First-principles data

## NaIrSe2 (R-3m, No. 166)
r2SCAN+rVV10 results
formation energy: -0.70 eV per atom

## Cu2Pt4SiB2S10 (P222_1, No. 17), temperature: 300
Boltzmann equation in PET-MAD, on a structure that the potential relaxed and DFT didn't results
share of the lattice thermal conductivity that is tunnelling between modes at 300 K by the Boltzmann equation in a learned potential: 2.31 %
share of the heat-carrying phonons' scattering that is by four-phonon collisions at 300 K by the Boltzmann equation in a learned potential: 6.4 %
free path beyond which half of the heat is carried at 300 K by the Boltzmann equation in a learned potential: 133.9 nm
lattice thermal conductivity along a at 300 K by the Boltzmann equation in a learned potential: 15.43 W/(m K)
lattice thermal conductivity along b at 300 K by the Boltzmann equation in a learned potential: 4.83 W/(m K)
lattice thermal conductivity along c at 300 K by the Boltzmann equation in a learned potential: 14.97 W/(m K)

## Nb3TeIBr3Cl3 (Cm)
DFT (r2SCAN) results
electronic permittivity by r2SCAN: 6.41

## W2B3 (R-3m)
r2SCAN+rVV10 results
bulk modulus: 319 GPa

## La3Au3Bi3As (R3c, No. 161), temperature: 900, bands: hse06, carriers: holes, doping: 19
perturbation theory (r2SCAN) results
electronic permittivity, as AMSET was given it: 27.1

## (010)-oriented Cd2Se3S surface (Pc, No. 7)
r2SCAN+rVV10 results
ionization energy: 5.16 eV

## SrHfV2O8 (P-1, No. 2)
r2SCAN+U results
volume: 12.1 Å³ per atom

## HgZnSnTe4 (I-4), temperature: 600, bands: hse06, carriers: electrons, doping: 19
r2SCAN's bands fitted to HSE06's (with spin-orbit coupling) results
band gap of the bands used, in HSE06 with spin-orbit coupling: 0.92 eV

## In3Te4 (R-3m, No. 166), start: r²SCAN
G0W0 from r2SCAN results
lifetime of electrons at 2 eV by G0W0: 4.8 fs
inelastic mean free path of electrons at 2 eV by G0W0: 2.4 nm
lifetime of holes at 2 eV by G0W0: 6.3 fs
inelastic mean free path of holes at 2 eV by G0W0: 3.8 nm
inelastic mean free path of electrons at 5 eV by G0W0: 1.9 nm

## Cs2LiAs7 (R3m, No. 160)
hybrid DFT (HSE06) results
calculated band gap: 1.53 eV

## VP2O7 (Fdd2, No. 43)
r2SCAN+U results
largest atomic moment: 0.72 μB
magnetisation: 0.00 T
lead of parallel spins over the best other order: -1 meV per magnetic atom

## Zr5Ir3B (P6_3/mcm, No. 193)
DFT (PBEsol) results
volume: 17.2 Å³ per atom

## AgMg2InTe4 (I-42m)
HSE06 with independent particles, at long wavelengths results
long-wave birefringence by independent particles on HSE06's bands: 0.026
long-wave refractive index by independent particles on HSE06's bands: 2.50

## RaGeAs2 (C2/c, No. 15)
HSE06+D3 results
formation energy: -0.67 eV per atom

## BaCu2O (P4/nmm)
DFT (r2SCAN) results
bulk modulus: 81 GPa

## chromium diboride (CrB2) (R-3m, No. 166), (10-14) surface
DFT (r2SCAN) results
work function: 4.76 eV
expt.: CrB2 (P6/mmm): work function = 3.18 eV

## K2GaV3O10 (Pna21)
r2SCAN+U results
magnetic moment: 0.00 μB per atom

## LiAlW4Si7N16 (R3m)
DFT (r2SCAN) results
formation energy: -1.14 eV per atom

## In4As3Te (I-42m), (101) surface
r2SCAN+rVV10 results
surface energy: 0.49 J/m²

## BiNiO4 (I41md), temperature: 300
Boltzmann equation in the hybrid HSE06 results
remark: without scattering by spins, k-mesh untested
mean lattice thermal conductivity at 300 K by the Boltzmann equation in HSE06: 10.06 W/(m K)
lattice thermal conductivity in its worst direction at 300 K by the Boltzmann equation in HSE06: 7.16 W/(m K)
ratio of the best direction's lattice thermal conductivity to the worst's at 300 K by the Boltzmann equation in HSE06: 2.22

## LiTaSe2 (R3m, No. 160), temperature: 300
r2SCAN+rVV10 results
lattice thermal conductivity in its best direction at 300 K by the Boltzmann equation in r2SCAN: 10.32 W/(m K)
mean lattice thermal conductivity with one isotope of each element at 300 K by the Boltzmann equation in r2SCAN: 8.11 W/(m K)
share of the heat-carrying phonons' scattering that is by four-phonon collisions at 300 K by the Boltzmann equation in r2SCAN: 8.3 %
free path beyond which half of the heat is carried at 300 K by the Boltzmann equation in r2SCAN: 34.4 nm
lattice thermal conductivity along a at 300 K by the Boltzmann equation in r2SCAN: 10.32 W/(m K)
lattice thermal conductivity along b at 300 K by the Boltzmann equation in r2SCAN: 10.32 W/(m K)

## GdFeNi4 (Cmmm, No. 65)
DFT (r2SCAN) results
volume: 13.8 Å³ per atom

## Ta2V4O9 (P-3c1, No. 165)
r2SCAN+U results
largest atomic moment: 2.16 μB
magnetisation: 0.00 T
lead of parallel spins over the best other order: -183.6 meV per magnetic atom

## CrB3 (R-3m, No. 166)
DFT (r2SCAN) results
density: 4.76 g/cm³
energy above competing phases: 62 meV/atom
cohesive energy: 5.75 eV/atom
states at Fermi level: 0.34 per eV per atom